Q: What does DFT (PBE) give for fcc elemental silver(110) (d$_{slab}$ = 10.0 Å)?
A: The surface energy per unit area is 0.88 J/m².
In experiments on Ag (Fm-3m), the mean surface energy is 1.14 J/m² (crystal-vapor).

Q: What does SevenNet-0 (machine-learned potential) give for a (010) slab of indium gallium arsenide (InGa$_{2}$As$_{3}$) (Imm2, No. 44) (d$_{slab}$ = 18.7 Å)?
A: The surface energy per unit area is 0.47 J/m².

Q: What does DFT-LDA give for the (010) surface of Ge2N2O (Cmc21) (5.8 Å film) (remark: doubtful: it includes the strain energy of another functional's geometry)?
A: The surface energy per unit area is 1.73 J/m².

Q: What does DFT (PBEsol) give for a (100) slab of titanium platinum silicide (TiPtSi$_{2}$) (Pmn2$_{1}$, No. 31) (d$_{slab}$ = 4.0 Å)?
A: The surface energy per unit area is 1.36 J/m².

Task: estimate the SCAN result for a (11$\bar{2}$0) slab of indium gallium antimonide (InGaSb$_{2}$) (P3m1, No. 156) (d$_{slab}$ = 9.1 Å) (remark: doubtful: it includes the strain energy of another functional's geometry).
Answer: surface energy per unit area 0.40 J/m²

Task: estimate the PET-OMat-S (machine-learned potential) result for a (11$\bar{2}$0) slab of cobalt nickel silicide (Co$_{2}$NiSi$_{6}$) (P$\bar{3}$m1, No. 164) (d$_{slab}$ = 5.6 Å).
Answer: surface energy per unit area 1.57 J/m²

Task: estimate the PET-OMat-S (machine-learned potential) result for AlInPSb(11$\bar{2}$0) (P3m1, No. 156) (d$_{slab}$ = 4.3 Å).
Answer: surface energy per unit area 0.27 J/m²

Task: estimate the DFT (PBE) result for a (11$\bar{2}$0) slab of calcium cadmium phosphide (CaCd$_{2}$P$_{2}$) (P$\bar{3}$m1, No. 164) (d$_{slab}$ = 6.4 Å) (remark: doubtful: it includes the strain energy of another functional's geometry).
Answer: surface energy per unit area 0.75 J/m²